Simulation summary

SrGeO3 (strontium germanate) (space group P212121, No. 19) by DFT-r2SCAN -> highest electromechanical coupling k² in the thickness-shear mode 0.5 %, maximum effective transverse piezoelectric coefficient e31,f 0.17 C/m², energy-harvesting figure of merit FOM_max 0.34 GPa
Rb2PtSe2 (space group Immm), at 300 K by r²SCAN+rVV10 -> median MFP of heat-carrying phonons 19 nm, median group velocity of heat-carrying phonons 1.8 km/s, κ-weighted median phonon relaxation time 9.4 ps
Bi2MnSe4 (manganese bismuth selenide) (space group C2/m, No. 12) by r²SCAN+rVV10 -> magnetic moment 0.0 Bohr magnetons per atom
Mg2TeS (space group P3m1, No. 156) by r²SCAN+rVV10 and r²SCAN -> highest electromechanical coupling k² in the thickness-shear mode 7.7 %, maximum effective transverse piezoelectric coefficient e31,f 0.41 C/m², energy-harvesting figure of merit FOM_max 2.3 GPa
Ca3WO6 (tricalcium tungstate) (space group C2/m, No. 12), n-type carriers by HSE06 + spin-orbit coupling -> thermopower at 900 K for a doping level of 1e+18 cm⁻³ -760 μV/K, thermopower at 900 K for a doping level of 1e+19 cm⁻³ -562 μV/K, thermopower at 900 K for a doping level of 1e+20 cm⁻³ -364 μV/K, thermopower at 900 K for a doping level of 1e+21 cm⁻³ -174 μV/K
SrBiO3 (space group P21/c) by DFT-r2SCAN -> average phonon frequency of the Sr atoms 127 cm^-1, average phonon frequency of the Bi atoms 131 cm^-1, average phonon frequency of the O atoms 323 cm^-1
NaErO2 (space group C2/c, No. 15) by DFT-r2SCAN -> constant-volume specific heat capacity at 298 K 0.377 J g⁻¹ K⁻¹
BiSiSe3 (space group R-3, No. 148) by r²SCAN + spin-orbit coupling (remark: The undoped crystal's own electrons and holes change the coefficient by 10 μV/K or more up to 10¹⁸ per cm³ at 600 K and up to 10¹⁹ at 900 K, and the second set's often at heavier doping and lower temperature too. Those values hang on the gap, and on giving electrons and holes the same relaxation time. r2SCAN usually makes a gap too narrow. HSE06 gives these bands a gap of 0.72 eV) -> ni at 300 K 1.7e+14 per cm³, ni at 600 K 1.1e+17 per cm³, ni at 900 K 1.5e+18 per cm³
pyrargyrite (Ag3SbS3) (space group R3c), electrons by HSE06 + spin-orbit coupling -> thermopower at 900 K for a doping level of 1e+18 cm⁻³ -653 μV/K, thermopower at 900 K for a doping level of 1e+19 cm⁻³ -456 μV/K, thermopower at 900 K for a doping level of 1e+20 cm⁻³ -264 μV/K, thermopower at 900 K for a doping level of 1e+21 cm⁻³ -104 μV/K
GeVF5 (space group C2/c, No. 15) by r²SCAN+U and HSE06 -> position of the strongest infrared absorption band 490 cm^-1, integrated IR intensity (strongest peak) 733 km/mol, total infrared absorption intensity 3309 km/mol, highest LO frequency of the IR-active modes 669 cm^-1
Bi2OS2 (space group Cmc21) by r²SCAN + spin-orbit coupling (remark: The undoped crystal's own electrons and holes change the coefficient by 10 μV/K or more up to 10¹⁸ per cm³ at 900 K, and the second set's often at heavier doping and lower temperature too. Those values hang on the gap, and on giving electrons and holes the same relaxation time. r2SCAN usually makes a gap too narrow. HSE06 gives these bands a gap of 1.29 eV) -> intrinsic thermopower at 600 K with a scattering rate proportional to the density of states -673 μV/K, intrinsic thermopower at 900 K with a scattering rate proportional to the density of states -442 μV/K
Cu2CoB2O6 (space group P21/c, No. 14) by r²SCAN+U and HSE06 -> highest LO frequency of the IR-active modes 1564 cm^-1
KPrS2 (space group R-3m, No. 166) by r²SCAN+rVV10 -> heat of formation -2.1 eV/atom
Li2CN2 (lithium carbodiimide) (space group I4/mmm, No. 139), hole carriers by r²SCAN + spin-orbit coupling -> thermopower at 900 K for a doping level of 1e+18 cm⁻³ 770 μV/K, thermopower at 900 K for a doping level of 1e+19 cm⁻³ 572 μV/K, thermopower at 900 K for a doping level of 1e+20 cm⁻³ 374 μV/K, thermopower at 900 K for a doping level of 1e+21 cm⁻³ 187 μV/K
Cu2FeAlO4 (space group P-3m1, No. 164), temp. 600 K by r²SCAN+U -> 50% thermal conductivity accumulation frequency 83 cm^-1, 90% thermal conductivity accumulation frequency 319 cm^-1
Ta3S5 (space group P1, No. 1) by r²SCAN + spin-orbit coupling (remark: The undoped crystal's own electrons and holes change the coefficient by 10 μV/K or more up to 10²⁰ per cm³ at 300 K, up to 10²⁰ at 600 K and up to 10²⁰ at 900 K, and the second set's often at heavier doping and lower temperature too. Those values hang on the overlap, and on giving electrons and holes the same relaxation time. r2SCAN can close a real gap. HSE06 gives these bands no gap) -> intrinsic conductivity per relaxation time σ/τ at 300 K along the least conductive axis 3.8 ×10¹⁸ per Ω m s, intrinsic conductivity per relaxation time σ/τ at 600 K along the least conductive axis 5.7 ×10¹⁸ per Ω m s, intrinsic conductivity per relaxation time σ/τ at 900 K along the least conductive axis 7.4 ×10¹⁸ per Ω m s